Computed values

1. Hf6AlSiC4 in P-6m2: WC D(E) averaged from about 0.4 eV below to about 0.4 eV above EF 0.260 states/eV per atom
2. Sn3ZrSe6Te2 in Pm: r2SCAN+rVV10 D(E) averaged from about 0.4 eV below to about 0.4 eV above EF 0.187 states/eV per atom
3. Ti2Rh5Co2Al5 in P4mm: rev-vdW-DF2 D(E) averaged from about 0.4 eV below to about 0.4 eV above EF 0.572 states/eV per atom, DOS spin polarization near EF 2.34 %, highest spin moment of any atom 0.332 μB
4. ordered MoSnS2.5Se1.5 in Cm: rev-vdW-DF2 (remark: doubtful: the average over energy may be far from the value at the Fermi level itself, and can even change the other way) D(E) averaged from about 0.4 eV below to about 0.4 eV above EF 0.466 states/eV per atom
5. Li7Pb2 in Cmmm, under uniaxial strain of +0.75% in the [100] direction: DFT (PBE) D(E) averaged from about 0.4 eV below to about 0.4 eV above EF 0.209 states/eV per atom
6. Cd2PbO4 in Pbam: DFT (PBE) D(E) averaged from about 0.4 eV below to about 0.4 eV above EF 0.029 states/eV per atom
7. ordered Co2Sb0.75As0.25 in P4mm, moments aligned ferromagnetically: DFT (PBEsol) D(E) averaged from about 0.4 eV below to about 0.4 eV above EF 1.317 states/eV per atom
8. SnZr2WSe8 in P3m1: DFT-LDA D(E) averaged from about 0.4 eV below to about 0.4 eV above EF 0.287 states/eV per atom
9. W3SnS5Se3 in P3m1: r2SCAN+rVV10 D(E) averaged from about 0.4 eV below to about 0.4 eV above EF 0.162 states/eV per atom
10. ordered Ta0.5Nb0.5N in Pm, under uniaxial strain of -2% in the [100] direction: r2SCAN meta-GGA D(E) averaged from about 0.4 eV below to about 0.4 eV above EF 0.123 states/eV per atom, energy difference ΔE with respect to the unstrained lattice 6.585 meV atom⁻¹, uniaxial tensile stress (negative in compression) -8.932 GPa
11. Ge3Sb2Se3Te3 in C2/m, (001) biaxial strain, ε∥ = +2.4%, ε⊥ = 0: DFT-LDA D(E) averaged from about 0.4 eV below to about 0.4 eV above EF 0.322 states/eV per atom, energy difference ΔE with respect to the unstrained lattice 12.36 meV atom⁻¹, mean in-plane stress (negative in compression) 2.888 GPa
12. ordered Ta0.5Nb0.5WTe4 in P-6m2: WC D(E) averaged from about 0.4 eV below to about 0.4 eV above EF 0.459 states/eV per atom
13. Pb11Bi in Pmm2, under uniaxial strain of +0.8% in the [001] direction: optB88-vdW (remark: doubtful) D(E) averaged from about 0.4 eV below to about 0.4 eV above EF 0.523 states/eV per atom
14. Ti4Al3C6 in P63/mmc: DFT (PBEsol) D(E) averaged from about 0.4 eV below to about 0.4 eV above EF 0.119 states/eV per atom
15. MoSn3S8 in R-3m, (11-20) biaxial strain, ε∥ = -3.6%, ε⊥ = 0: RPBE (remark: doubtful: the run may have ended in a false, metastable or unconverged electronic or spin state) D(E) averaged from about 0.4 eV below to about 0.4 eV above EF 0.460 states/eV per atom, highest spin moment of any atom 0.001 μB
16. WMo3N4 in P-6m2: DFT (PBEsol) D(E) averaged from about 0.4 eV below to about 0.4 eV above EF 0.388 states/eV per atom
17. NbVWS8 in Cm, P = 2 GPa: rev-vdW-DF2 D(E) averaged from about 0.4 eV below to about 0.4 eV above EF 0.300 states/eV per atom
18. HfW3Si8 in Cmmm: DFT (PBE) (remark: doubtful: the k-mesh, or the interpolation on it, may be too coarse) D(E) averaged from about 0.4 eV below to about 0.4 eV above EF 0.227 states/eV per atom
19. W2MoS9 in Cmmm, at 1.5 GPa: GFN1-xTB (tight binding) D(E) averaged from about 0.4 eV below to about 0.4 eV above EF 0.304 states/eV per atom
20. Cu3Au-type NiPt3, (110) biaxial strain, ε∥ = -3.6%, ε⊥ = 0: PBE+rVV10L D(E) averaged from about 0.4 eV below to about 0.4 eV above EF 1.371 states/eV per atom, highest spin moment of any atom 0.740 μB
21. PtPd2 in Cmmm: DFT (PBE) (remark: doubtful) D(E) averaged from about 0.4 eV below to about 0.4 eV above EF 1.598 states/eV per atom
22. Ta3Al3C5 in P63/mmc: DFT (PBE) D(E) averaged from about 0.4 eV below to about 0.4 eV above EF 0.259 states/eV per atom
23. Fe8CuNi3 in P-3m1: DFT (PBE) D(E) averaged from about 0.4 eV below to about 0.4 eV above EF 1.100 states/eV per atom, DOS spin polarization near EF -31.36 %, highest spin moment of any atom 2.497 μB
24. ZrNbCN in P4/mmm, P4/mmm order with 67% unlike pairs: DFT (PBE) D(E) averaged from about 0.4 eV below to about 0.4 eV above EF 0.375 states/eV per atom, total energy with respect to the P4mm configuration with 17% unlike-atom pairs 28.75 meV atom⁻¹